Crystal & Space group & System & Method & Remark & Result \\
\hline
Ba$_{2}$HfS$_{4}$ & I4/mmm, tetragonal & CB electrons & HSE06 with spin–orbit coupling & - & Seebeck coefficient at 900 K (doping 1e+18 per cm³) -544 μV/K; Seebeck coefficient at 900 K (doping 1e+19 per cm³) -346 μV/K; Seebeck coefficient at 900 K (doping 1e+20 per cm³) -150 μV/K \\
K$_{2}$Pt(IO$_{3}$)$_{6}$ & R$\bar{3}$, rhombohedral & holes & HSE06 with spin–orbit coupling & The holes are so heavy that they may hop rather than move in bands, which the calculation assumes & Seebeck coefficient at 900 K (doping 1e+18 per cm³) 758 μV/K; Seebeck coefficient at 900 K (doping 1e+19 per cm³) 559 μV/K; Seebeck coefficient at 900 K (doping 1e+20 per cm³) 360 μV/K; Seebeck coefficient at 900 K (doping 1e+21 per cm³) 154 μV/K \\
CaAu2SnSe4 & I222 & electrons & HSE06 with spin–orbit coupling & - & Seebeck coefficient at 900 K (doping 1e+18 per cm³) -587 μV/K; Seebeck coefficient at 900 K (doping 1e+19 per cm³) -391 μV/K; Seebeck coefficient at 900 K (doping 1e+20 per cm³) -214 μV/K; Seebeck coefficient at 900 K (doping 1e+21 per cm³) -95 μV/K \\
Cu2CdSnTeSe3 & Cm & holes & r2SCAN with spin–orbit coupling & The undoped crystal's own electrons and holes change the coefficient by 10 μV/K or more up to 10¹⁹ per cm³ at 300 K, up to 10²⁰ at 600 K and up to 10²⁰ at 900 K, and the second set's often at heavier doping and lower temperature too. Those values, of which some even have their sign reversed, hang on the gap, and on giving electrons and holes the same relaxation time. r2SCAN usually makes a gap too narrow. HSE06 gives these bands a gap of 0.53 eV & Seebeck coefficient at 900 K (doping 1e+18 per cm³) -67 μV/K; Seebeck coefficient at 900 K (doping 1e+19 per cm³) -34 μV/K; Seebeck coefficient at 900 K (doping 1e+20 per cm³) 194 μV/K; Seebeck coefficient at 900 K (doping 1e+21 per cm³) 142 μV/K \\
TlDyTe2 & R-3m & holes & r2SCAN with spin–orbit coupling & The undoped crystal's own electrons and holes change the coefficient by 10 μV/K or more up to 10¹⁸ per cm³ at 900 K, and the second set's often at heavier doping and lower temperature too. Those values hang on the gap, and on giving electrons and holes the same relaxation time. r2SCAN usually makes a gap too narrow. In the DFT code and without spin-orbit coupling, HSE06 gives these bands a gap of 0.95 eV & Seebeck coefficient at 900 K (doping 1e+18 per cm³) 220 μV/K; Seebeck coefficient at 900 K (doping 1e+19 per cm³) 240 μV/K; Seebeck coefficient at 900 K (doping 1e+20 per cm³) 100 μV/K \\
RbCaH3 & Pm-3m & holes & r2SCAN with spin–orbit coupling & - & Seebeck coefficient at 900 K (doping 1e+18 per cm³) 887 μV/K; Seebeck coefficient at 900 K (doping 1e+19 per cm³) 689 μV/K; Seebeck coefficient at 900 K (doping 1e+20 per cm³) 490 μV/K; Seebeck coefficient at 900 K (doping 1e+21 per cm³) 293 μV/K \\
BaSrCu2Se2F2 & P4mm & electrons & r2SCAN with spin–orbit coupling & - & Seebeck coefficient at 900 K (doping 1e+18 per cm³) -571 μV/K; Seebeck coefficient at 900 K (doping 1e+19 per cm³) -376 μV/K; Seebeck coefficient at 900 K (doping 1e+20 per cm³) -198 μV/K; Seebeck coefficient at 900 K (doping 1e+21 per cm³) -66 μV/K \\
BiZnO$_{2}$F & P4mm, tetragonal & CB electrons & r2SCAN with spin–orbit coupling & - & Seebeck coefficient at 900 K (doping 1e+18 per cm³) -539 μV/K; Seebeck coefficient at 900 K (doping 1e+19 per cm³) -343 μV/K; Seebeck coefficient at 900 K (doping 1e+20 per cm³) -157 μV/K \\
LuBiO$_{4}$ & C2/c, monoclinic & CB electrons & HSE06 with spin–orbit coupling & - & Seebeck coefficient at 900 K (doping 1e+18 per cm³) -500 μV/K; Seebeck coefficient at 900 K (doping 1e+19 per cm³) -304 μV/K; Seebeck coefficient at 900 K (doping 1e+20 per cm³) -131 μV/K \\
HfPtSi & Pnma, orthorhombic & holes & r2SCAN with spin–orbit coupling & The undoped crystal's own electrons and holes change the coefficient by 10 μV/K or more up to 10²⁰ per cm³ at 300 K, up to 10²¹ at 600 K and up to 10²¹ at 900 K, and the second set's often at heavier doping and lower temperature too. Those values, of which some even have their sign reversed, hang on the overlap, and on giving electrons and holes the same relaxation time. HSE06 gives these bands no gap & Seebeck coefficient at 900 K (doping 1e+18 per cm³) -19 μV/K; Seebeck coefficient at 900 K (doping 1e+19 per cm³) -18 μV/K; Seebeck coefficient at 900 K (doping 1e+20 per cm³) -7 μV/K; Seebeck coefficient at 900 K (doping 1e+21 per cm³) 58 μV/K \\
3R-AgInO$_{2}$ & - & CB electrons & r2SCAN with spin–orbit coupling & The undoped crystal's own electrons and holes change the coefficient by 10 μV/K or more up to 10¹⁹ per cm³ at 900 K, and the second set's often at heavier doping and lower temperature too. Those values hang on the gap, and on giving electrons and holes the same relaxation time. r2SCAN usually makes a gap too narrow. HSE06 gives these bands a gap of 1.61 eV & Seebeck coefficient at 900 K (doping 1e+18 per cm³) -248 μV/K; Seebeck coefficient at 900 K (doping 1e+19 per cm³) -283 μV/K; Seebeck coefficient at 900 K (doping 1e+20 per cm³) -126 μV/K \\
PbFCl-type TbOCl & - & CB electrons & r2SCAN with spin–orbit coupling & - & Seebeck coefficient at 900 K (doping 1e+18 per cm³) -627 μV/K; Seebeck coefficient at 900 K (doping 1e+19 per cm³) -431 μV/K; Seebeck coefficient at 900 K (doping 1e+20 per cm³) -261 μV/K; Seebeck coefficient at 900 K (doping 1e+21 per cm³) -178 μV/K \\
Mg2GeO4 & Pnma & holes & r2SCAN with spin–orbit coupling & - & Seebeck coefficient at 900 K (doping 1e+18 per cm³) 809 μV/K; Seebeck coefficient at 900 K (doping 1e+19 per cm³) 611 μV/K; Seebeck coefficient at 900 K (doping 1e+20 per cm³) 413 μV/K; Seebeck coefficient at 900 K (doping 1e+21 per cm³) 220 μV/K \\
HfSn(PO$_{4}$)$_{2}$ & C2/m, monoclinic & holes & HSE06 with spin–orbit coupling & - & Seebeck coefficient at 900 K (doping 1e+18 per cm³) 762 μV/K; Seebeck coefficient at 900 K (doping 1e+19 per cm³) 563 μV/K; Seebeck coefficient at 900 K (doping 1e+20 per cm³) 365 μV/K; Seebeck coefficient at 900 K (doping 1e+21 per cm³) 170 μV/K \\
Y5ScN6 & C2/m & electrons & HSE06 with spin–orbit coupling & - & Seebeck coefficient at 900 K (doping 1e+18 per cm³) -576 μV/K; Seebeck coefficient at 900 K (doping 1e+19 per cm³) -391 μV/K; Seebeck coefficient at 900 K (doping 1e+20 per cm³) -202 μV/K; Seebeck coefficient at 900 K (doping 1e+21 per cm³) -63 μV/K \\
Ta2NiSe7 & C2/m & holes & r2SCAN with spin–orbit coupling & The undoped crystal's own electrons and holes change the coefficient by 10 μV/K or more up to 10²⁰ per cm³ at 300 K, up to 10²¹ at 600 K and up to 10²¹ at 900 K, and the second set's often at heavier doping and lower temperature too. Those values, of which some even have their sign reversed, hang on the overlap, and on giving electrons and holes the same relaxation time. r2SCAN can close a real gap. HSE06 gives these bands no gap & Seebeck coefficient at 900 K (doping 1e+18 per cm³) 5 μV/K; Seebeck coefficient at 900 K (doping 1e+19 per cm³) 6 μV/K; Seebeck coefficient at 900 K (doping 1e+20 per cm³) 11 μV/K; Seebeck coefficient at 900 K (doping 1e+21 per cm³) 48 μV/K \\
BiCuZrS4 & Imma & electrons & HSE06 with spin–orbit coupling & - & Seebeck coefficient at 900 K (doping 1e+18 per cm³) -483 μV/K; Seebeck coefficient at 900 K (doping 1e+19 per cm³) -390 μV/K; Seebeck coefficient at 900 K (doping 1e+20 per cm³) -211 μV/K; Seebeck coefficient at 900 K (doping 1e+21 per cm³) -68 μV/K \\
Zn$_{2}$VO$_{3}$(PO$_{4}$) & Cm, monoclinic & holes & HSE06 with spin–orbit coupling & - & Seebeck coefficient at 900 K (doping 1e+18 per cm³) 745 μV/K; Seebeck coefficient at 900 K (doping 1e+19 per cm³) 547 μV/K; Seebeck coefficient at 900 K (doping 1e+20 per cm³) 351 μV/K; Seebeck coefficient at 900 K (doping 1e+21 per cm³) 174 μV/K \\
GaAl$_{2}$N$_{3}$ & Cc, monoclinic & CB electrons & HSE06 with spin–orbit coupling & - & Seebeck coefficient at 900 K (doping 1e+18 per cm³) -623 μV/K; Seebeck coefficient at 900 K (doping 1e+19 per cm³) -425 μV/K; Seebeck coefficient at 900 K (doping 1e+20 per cm³) -234 μV/K; Seebeck coefficient at 900 K (doping 1e+21 per cm³) -83 μV/K \\
BaNb$_{2}$O$_{4}$ & Pbcm, orthorhombic & holes & r2SCAN with spin–orbit coupling & The undoped crystal's own electrons and holes change the coefficient by 10 μV/K or more up to 10¹⁸ per cm³ at 900 K, and the second set's often at heavier doping and lower temperature too. Those values hang on the gap, and on giving electrons and holes the same relaxation time. r2SCAN usually makes a gap too narrow. HSE06 gives these bands a gap of 1.46 eV & Seebeck coefficient at 900 K (doping 1e+18 per cm³) 447 μV/K; Seebeck coefficient at 900 K (doping 1e+19 per cm³) 379 μV/K; Seebeck coefficient at 900 K (doping 1e+20 per cm³) 196 μV/K; Seebeck coefficient at 900 K (doping 1e+21 per cm³) 80 μV/K \\
Ca$_{4}$SnS$_{5}$ & I4, tetragonal & CB electrons & r2SCAN with spin–orbit coupling & - & Seebeck coefficient at 900 K (doping 1e+18 per cm³) -688 μV/K; Seebeck coefficient at 900 K (doping 1e+19 per cm³) -491 μV/K; Seebeck coefficient at 900 K (doping 1e+20 per cm³) -299 μV/K; Seebeck coefficient at 900 K (doping 1e+21 per cm³) -137 μV/K \\
BaIn2O4 & P21/c & electrons & HSE06 hybrid DFT & - & Seebeck coefficient at 900 K (doping 1e+18 per cm³) -476 μV/K; Seebeck coefficient at 900 K (doping 1e+19 per cm³) -282 μV/K; Seebeck coefficient at 900 K (doping 1e+20 per cm³) -113 μV/K \\
Ag$_{4}$TeO$_{5}$ & I4/m, tetragonal & CB electrons & r2SCAN with spin–orbit coupling & The undoped crystal's own electrons and holes change the coefficient by 10 μV/K or more up to 10¹⁹ per cm³ at 300 K, up to 10¹⁹ at 600 K and up to 10²⁰ at 900 K, and the second set's often at heavier doping and lower temperature too. Those values hang on the gap, and on giving electrons and holes the same relaxation time. r2SCAN usually makes a gap too narrow. HSE06 gives these bands a gap of 0.86 eV & Seebeck coefficient at 900 K (doping 1e+18 per cm³) -110 μV/K; Seebeck coefficient at 900 K (doping 1e+19 per cm³) -112 μV/K; Seebeck coefficient at 900 K (doping 1e+20 per cm³) -120 μV/K \\
KLi$_{6}$TaO$_{6}$ & R$\bar{3}$m, rhombohedral & holes & r2SCAN with spin–orbit coupling & - & Seebeck coefficient at 900 K (doping 1e+18 per cm³) 803 μV/K; Seebeck coefficient at 900 K (doping 1e+19 per cm³) 604 μV/K; Seebeck coefficient at 900 K (doping 1e+20 per cm³) 409 μV/K; Seebeck coefficient at 900 K (doping 1e+21 per cm³) 231 μV/K \\